Simulation summary

O vacancy near the interface of SiO2 on Si-strained Si0.75Ge0.25(001), 2.0 Å into the amorphous SiO2 from interface 1, total charge 0, reaction: Si-Si + NH3 → Si-NH2 + H-Si / HSE06 (remark: one path at one site in one model; an end point may not be fully relaxed; not checked against measurements) / initial-state energy relative to the isolated neutral site and gas-phase NH3: 0.18 eV
O vacancy near the interface of the (001) face of monoclinic HfO2 on amorphous SiO2, 6.0 Å into the amorphous SiO2 from interface 1, total charge 0, reaction: Si-Si + NH3 → Si-NH2 + H-Si / HSE06 (remark: one path at one site in one model; not checked against measurements) / initial-state energy relative to the isolated neutral site and gas-phase NH3: 0.26 eV / relative energy of the transition state (zero: separated neutral site and NH3 gas molecule): 2.23 eV / final-state energy relative to the isolated neutral site and gas-phase NH3: 0.05 eV